Computed values

NiAl (110), bare, reaction Ru(dmbd)(CO)3 → Ru(dmbd)(CO)2* + CO* (Ru(dmbd)(CO)3 = tricarbonyl(2,3-dimethylbutadiene)ruthenium), 0.92 nm² periodic slab model
functional: r2SCAN+rVV10
dTS(Ru–C) of the bond cleaved in the reaction: 2.52 Å
lower bound on the magnitude of the imaginary vibrational frequency at the transition state: 44 cm^-1
zero-point energy correction to the transition-state energy relative to the separated reactants: -0.02 eV

1 ML H(fcc)/Ru(0001), reaction Ru(tmm)(CO)3 → Ru(tmm)(CO)2* + CO* (Ru(tmm)(CO)3 = tricarbonyl(trimethylenemethane)ruthenium), 1.01 nm² periodic slab model
functional: r2SCAN+rVV10
dTS(Ru–C) of the bond cleaved in the reaction: 2.09 Å
lower bound on the magnitude of the imaginary vibrational frequency at the transition state: 134 cm^-1
zero-point energy correction to the transition-state energy relative to the separated reactants: 0.01 eV

pristine NiSi(010) in the Pnma setting, where b is the smallest lattice parameter, reaction Ru(EtCp)2 → Ru(EtCp)* + EtCp* (Ru(EtCp)2 = bis(ethylcyclopentadienyl)ruthenium), 1.13 nm² periodic slab model
functional: r2SCAN+rVV10
remark: crowded by its periodic images; the slab has a lower form
Ru-C interatomic distance at the TS geometry (min. of 5 bonds broken in the reaction): 3.06 Å
longest ruthenium–carbon distance in the transition state among the 5 such bonds broken in the reaction: 5.11 Å
lower bound on the magnitude of the imaginary vibrational frequency at the transition state: 78 cm^-1
zero-point energy correction to the transition-state energy relative to the separated reactants: -0.07 eV

Cu(110) (clean surface), reaction Ru(tmm)(CO)3 → Ru(CO)3* + tmm* (Ru(tmm)(CO)3 = tricarbonyl(trimethylenemethane)ruthenium), 1.08 nm² periodic slab model
functional: r2SCAN+rVV10
remark: crowded by its periodic images
Ru-C interatomic distance at the TS geometry (min. of 4 bonds broken in the reaction): 2.92 Å
longest ruthenium–carbon distance in the transition state among the 4 such bonds broken in the reaction: 4.60 Å
lower bound on the magnitude of the imaginary vibrational frequency at the transition state: 93 cm^-1
zero-point energy correction to the transition-state energy relative to the separated reactants: -0.14 eV